First-principles data

At the HSE06 hybrid DFT level, the N-F pair (N_i–F_C) in 4H-SiC (4H polytype, charge +1, spin 1/2, on the hexagonal site of C, about Cs symmetry, nucleus: N with 3 Si at 1.78 to 1.86 Å and 1 F at 1.96 Å, part of the defect and with the most spin) (remark: a lower, rearranged state exists) shows a site-projected net spin of p character (PAW sphere) of 0.503 electrons.
At the a collision-limit estimate on ωB97M-V//PBE0-D3(BJ) level, the gas-phase reaction Te(NHMe)2 → Te(NHMe) + NHMe (remark: not checked against measurements) shows an upper-bound log10 k(p→∞) at 200 °C, with k in s⁻¹ of -2.6, an upper-bound log10 k(p→∞) at 300 °C, with k in s⁻¹ of 1.2 and an upper-bound log10 k(p→∞) at 400 °C, with k in s⁻¹ of 3.8.
At the r2SCAN+rVV10 level, HOAc on a clean GaN(10-10) surface (undissociated, 1.01 molecules/nm²) (remark: at best metastable, as a reacted form is lower in r2SCAN+rVV10) shows a shortest bond from adsorbate O to surface Ga of 1.85 angstrom, a shortest bond from adsorbate C to surface N of 1.54 angstrom, a d_min(H···N) for O-H···N hydrogen bonds donated by the adsorbate of 1.91 angstrom, a largest Δd(C-O) on adsorption of 0.205 angstrom, a largest C-C bond length change upon adsorption of 0.019 angstrom and a largest Δd(O-H) on adsorption of 0.014 angstrom.
At the r2SCAN meta-GGA level, the tetragonal (P42/nmc) phase of HfO2 with cation-site Ta on 12.5% of cation sites and anion-site N on 6.25% of anion sites (fully relaxed, single Hf28Ta4O60N4 SQS) (remark: the same calculation in r2SCAN+rVV10 missed its lab check; the tetragonal cell is distorted, and is tetragonal only on average) shows a direction-averaged clamped-strain static permittivity of 37.3, a smallest eigenvalue of the static εr tensor at zero strain change of 18.9, an intermediate principal value of the clamped static dielectric tensor of 32.9 and a maximum principal value of the clamped static dielectric tensor (constant strain) of 60.2.
At the HSE06 on r2SCAN+rVV10 geometries level, zinc blende GaN doped with 41.7% Sc on the cation sites (fully relaxed, single Ga28Sc20N48 SQS) (remark: this method missed its lab check) shows a calculated band gap (counting any defect levels) of 3.88 eV.
At the transition-state theory on ωB97M-V//r2SCAN+rVV10 level, the reaction O-Ga(NMe2)2* + H2O → O-Ga(NMe2)(OH)* + HNMe2 (co-reactant's ligand exchange; following O-H* + Ga(NMe2)3 → O-Ga(NMe2)2* + HNMe2; the grafted Ga is bonded to one O and one OH of the surface) on amorphous InGaZnO4 with 6.9 OH groups per square nanometer (surface cell area 1.16 nm²) (remark: r2SCAN+rVV10 missed its lab check on barriers; a higher saddle may lie on the way; a lower path may exist; one patch of a glass that a learned potential made) shows a log10 of the reaction rate per free site in s⁻¹ from the gas at 1 Torr and 100 °C of 0.7, a log10 of the reaction rate per free site in s⁻¹ from the gas at 1 Torr and 200 °C of 1.1, a log10 of the reaction rate per free site in s⁻¹ from the gas at 1 Torr and 300 °C of 1.4, a log10 of the reaction rate per free site in s⁻¹ from the gas at 1 Torr and 400 °C of 1.6, a lg(k/s⁻¹), adsorbed state → TS, at 100 °C of 3.5 and a lg(k/s⁻¹), adsorbed state → TS, at 200 °C of 5.4.
At the HISS level, a vacant O site with NH introduced, near the interface of amorphous Al2O3 on amorphous InGaZn4O7 (within non-crystalline Al2O3, 0.2 Å from interface no. 1) (remark: one site in one model; shallow levels aren't counted; the passivant doesn't stay bonded at the defect) shows a thermodynamically stable charge state with EF at the valence band maximum of amorphous InGaZn4O7 of 2 e and a stable charge state with the Fermi level at the conduction band minimum of a-InGaZn4O7 of 0.00 e.
At the harmonic transition-state theory on RPBE//rev-vdW-DF2 level, dissociation of adsorbed SiH2SiH2 into 2 adsorbed SiH2 on the Si-terminated Mo3Si(110) surface (remark: a lower path, on which other bonds change too, may exist) shows a 200 °C forward rate constant, log10(k/s⁻¹) of 4.2, a 300 °C forward rate constant, log10(k/s⁻¹) of 5.6, a 400 °C forward rate constant, log10(k/s⁻¹) of 6.6 and a common logarithm of the rate constant of the back reaction in s⁻¹ per site, at 300 °C and unit coverages of 5.0.
At the r2SCAN+rVV10 level, held-flat layered hexagonal GaN with O on the anion sublattice (6.25% of sites) and compensating vacancies on the cation sublattice (2.08% of sites) (fully relaxed Ga47N45O3 supercell) shows a Bader charge of Ga (average) of 1.72 e, a Bader charge of N (average) of -1.71 e and a Bader charge of O (average) of -1.34 e.
At the optB88-vdW//rev-vdW-DF2 level, Al(CH3)3 on Rh(211) (remark: the same calculation in rev-vdW-DF2 missed its lab check on binding energies; some starts fell apart, so it may be short-lived) shows a ΔG_ads (harmonic approximation, 200 °C, 10 Pa) of -0.83 eV, a ΔG_ads (harmonic approximation, 300 °C, 10 Pa) of -0.53 eV and a ΔG_ads (harmonic approximation, 400 °C, 10 Pa) of -0.25 eV.
According to ωB97M-V//ωB97X-D3(BJ), gaseous Ni(acac)⁺ (triplet, cation of: (acetylacetonato)nickel) (remark: the singlet is spin-contaminated, so the true gap may differ much) has an E(singlet) − E(triplet) of 0.17 eV.
According to DFT (PBEsol), Au2Be in I4/mmm (at the r2SCAN equilibrium geometry) has a Sharvin conductance per unit area through the (001) plane of 0.850 ×10¹⁵ S/m², a Sharvin conductance per unit area through the (100) plane of 0.869 ×10¹⁵ S/m², a Sharvin conductance per unit area through the (110) plane of 0.845 ×10¹⁵ S/m², a Sharvin conductance per unit area through the (101) plane of 0.859 ×10¹⁵ S/m² and a Sharvin conductance per unit area through the (111) plane of 0.862 ×10¹⁵ S/m².
At the dielectric-dependent range-separated hybrid r2SCAN level, an adatom of H on free-standing monolayer WSe2 (2H) under 4% biaxial tension (remark: depends on the cell's size; the same atoms are lower as another defect; such values missed their lab check) shows a (1+/0) charge transition level above the VBM of 1.13 eV, a (1+/0) charge transition level below the CBM of 0.83 eV, a CTL (+1/0) w.r.t. vacuum of -4.72 eV, a (0/1-) charge transition level above the VBM of 1.81 eV, a (0/1-) charge transition level below the CBM of 0.15 eV and a CTL (0/-1) w.r.t. vacuum of -4.04 eV.
At the ωB97M-V//ωB97X-D3(BJ) level, the gas-phase dissociative ionization e⁻ + SnI3 → SnI2⁺ (rearranged) + I + 2 e⁻ (remark: not checked against measurements) shows a 0 K thermochemical limit for the reaction of 9.70 eV.
At the CCSD(T)//ωB97X-D3(BJ) level, the gas-phase dissociative ionization e⁻ + ZnO → Zn⁺ + O + 2 e⁻ (remark: not checked against measurements; the neutral has a lower form) shows a 0 K thermochemical limit for the reaction of 10.44 eV.
At the RPBE//rev-vdW-DF2 level, the splitting of adsorbed SiClI into adsorbed SiCl and one iodine adatom on the silicon-terminated (10-11) plane of hexagonal MoSi2 (remark: not checked against measurements; the surface itself rearranges) shows a ΔrE for separately adsorbed species of -0.55 eV.
According to r2SCAN meta-GGA, a Ga atom (bonded to 4 O; 3.46 Å from the defect) at an O vacancy (charge 0; the missing O was bonded to 1 In, 1 Ga and 1 Zn; nearest metals In at 1.4 Å, Zn at 1.9 Å, Zn at 2.7 Å, Ga at 3.1 Å and In at 3.4 Å) in In-Ga-Zn oxide (amorphous, 4:2:3 metal atomic ratio) (remark: such values missed their lab check; a learned potential made the glass) has a ⁷¹Ga C_Q of 15.5 MHz and a quadrupolar asymmetry parameter ηQ of 0.19.
According to r2SCAN meta-GGA, hcp Ru(11-21) with a flat, clean surface ((1×1) surface cell) (remark: not checked against measurements) has an interband share of electron reflection of 0.58.
According to LDA on rescaled PBEsol geometries, the step along [011] on the Al-ended (100) surface of NiAl in Pm-3m (vicinal (5 -1 1), 10.1 Å terraces, step height one layer, no reconstruction, lowest-energy PBEsol edge termination at mid-range μ, minimum edge CN = 7 on Al, Al deficit of 1 per period vs. bulk plus terraces) (remark: the same calculation in r2SCAN+rVV10 missed its lab check) has a step-edge formation energy per repeat (Δμ at the centre of the window between the elemental limits) of 428 meV, a formation energy per unit length of step edge (chemical potentials centered between the pure-element bounds) of 106.8 meV/Å, a ledge energy per edge period in equilibrium with a pure nickel reservoir of -281 meV and a ledge energy per edge period in equilibrium with a pure aluminum reservoir of 1138 meV.
At the r2SCAN-D4//ωB97X-D3(BJ) level, the gas-phase dissociative ionization e⁻ + MoCl5(NMe3) → MoCl5⁺ + NMe3 + 2 e⁻ (remark: not checked against measurements) shows a 0 K thermochemical limit for the reaction of 9.72 eV.
At the ωB97M-V//ωB97X-D3(BJ) level, the gas-phase ion-pair formation e⁻ + SiMe2I → SiMe2⁺ + I⁻ + e⁻ (remark: not checked against measurements) shows a 0 K thermochemical limit for the reaction of 6.98 eV.
At the r2SCAN+rVV10 level, substitutional defect Ti_Mo in an unsupported 2H-MoTe2 sheet one monolayer thick shows a favoured charge state q for EF in the middle of the gap of -1 e.
According to rev-vdW-DF2, the surface reaction CH3CH(a) → CH3(a) + CH(a) on NiSi(010) terminated by both Ni and Si atoms (cell with b < a < c) (remark: the surface itself rearranges) has a dTS(C–C) of the breaking bond of 2.14 angstrom, an absolute value of the transition-state imaginary frequency, frozen slab of 308 1/cm, a net atomic Bader charges summed over the adsorbate in the transition state of -1.03 e and a ZPVE correction to the forward barrier height of -0.09 eV.
According to HSE06-D3(BJ)//r2SCAN+rVV10, the reaction O-H* + HfCl4 → O-HfCl3* + HCl at a full inhibitor layer of butylphosphonic acid (bound by BuPO3H2 + OH* → PC4H10O3* + H2O; 5.4 per nm²) on amorphous Al2O3 surface bearing 7.2 OH groups per nm² (1.11 nm² surface unit cell) (remark: not checked against measurements; from a constrained structure, not a true saddle; one patch of a glass that a learned potential made; the reference layer relaxed to a lower form; the slab has a lower form) has a saddle-point energy relative to the isolated reactants of 6.06 eV, an activation barrier from the adsorbed state of 6.54 eV and a transition-state destabilization by the inhibitor (positive if raised), inhibited minus uninhibited surface at their respective best sites of 7.94 eV.
According to HSE06 hybrid DFT, Zn on Si's site in β-Si3N4 in P63/m (net spin 1 μB at charge -1 and 0 μB at charge -2) has a (1-/2-) charge transition level above the VBM of 1.48 eV and a (1-/2-) charge transition level below the CBM of 4.28 eV.
According to ωB97M-V//ωB97X-D3(BJ), the gas-phase dissociation AlH3(thf) → AlH2(thf) + H (thf: tetrahydrofuran) (remark: not checked against measurements) has a dissociation energy at 0 K of 3.80 eV.
At the ωB97X-D3(BJ) level, gaseous Hf(SiMe3)(OMe)3 (name: trimethoxo(trimethylsilyl)hafnium) shows a zero-point energy of 6.423 eV.
At the PBEsol + Boltzmann transport with a constant mean free path level, LaMgRh in Pnma (r2SCAN cell and atomic positions, with c > a > b) (remark: the same calculation in r2SCAN missed its lab check; so anisotropic that a polycrystal's value can lie far from the mean) shows an ordinary Hall coefficient R0 at 295 K in a weak field parallel to a (negative for electron-like carriers) of -5.01 ×10⁻¹⁰ m³/C, an ordinary low-field Hall coefficient RH for B ∥ b at 295 K (negative for electrons) of -5.84 ×10⁻¹⁰ m³/C, an ordinary part of the weak-field Hall coefficient at 295 K for H//c (RH < 0 if electron-like) of 0.172 ×10⁻¹⁰ m³/C and an ordinary ⟨RH⟩ (295 K, B → 0, orientation average) of -3.56 ×10⁻¹⁰ m³/C.
At the transition-state theory on r2SCAN+rVV10 level, (1-ethyl-1,4-cyclohexadiene)(ethylbenzene)ruthenium adsorbed on a full inhibitor layer of butylphosphonic acid (bound by BuPO3H2 + OH* → PC4H10O3* + H2O; 3.4 per nm²), less one molecule per cell, on amorphous SiO2 surface bearing 4.1 OH groups per nm² (A = 1.45 nm², P = 10 Pa) (remark: not checked against measurements; one patch of a glass that a learned potential made; the slab has a lower form; with estimated vibrations) shows a log10 θ_mol,eq (fractional, non-reactive) at 250 °C of -7.0.
At the r2SCAN meta-GGA level, an In atom (bonded to 6 O; 3.74 Å from the defect) at interstitial H (charge -1; as H on metal; nearest metals In at 1.9 Å, In at 2.0 Å, In at 2.8 Å, In at 2.8 Å and In at 3.3 Å) in In2O3 in the amorphous state (remark: not checked against measurements; a learned potential made the glass; usually not the lowest form at this charge; without the cell's charged background, about 0.2 eV higher per unit of positive charge; with the core hole its sign may differ) shows an initial-state In 1s core-level binding energy shift relative to the In average in the defect-free film of -0.17 eV and an In 1s BE shift (initial state only, same atom, defective minus pristine) of -0.10 eV.
At the DFT (PBEsol) level, pseudomorphic Ag on Nb(110) (remark: the same calculation in r2SCAN+rVV10 missed its lab check on wetting) shows an energy per atom to add ML 1, referenced to strain-free bulk metal (negative if wetting) of -0.38 eV, an energy cost per atom of growing monolayer 2 from strain-free bulk metal of -0.06 eV, an energy cost per atom of growing monolayer 3 from strain-free bulk metal of 0.06 eV, a formation energy of the first monolayer per unit area, from the bulk metal and the bare substrate of -0.80 J m⁻², an adsorption energy per atom of the first monolayer, free-atom reference (positive = exothermic) of 3.46 eV and an energy per film atom to move the first monolayer from on top of the substrate to just below its top layer of 1.12 eV.
According to harmonic transition-state theory on r2SCAN+rVV10//rev-vdW-DF2, SiH3Cl* → SiH2Cl* + H* on Si-terminated CoSi2(111) with 16.1 Si/nm² preadsorbed (1.12 nm² surface supercell) (remark: the same calculation in rev-vdW-DF2 missed its lab check on clean surfaces' barriers; DFT didn't follow the whole path) has a 200 °C forward rate constant, log10(k/s⁻¹) of 6.9, a 300 °C forward rate constant, log10(k/s⁻¹) of 7.8, a 400 °C forward rate constant, log10(k/s⁻¹) of 8.3, a common logarithm of the rate constant of the back reaction in s⁻¹ per site, at 300 °C and unit coverages of -0.7 and a reactive sticking coefficient at 300 °C (log10) of -4.8.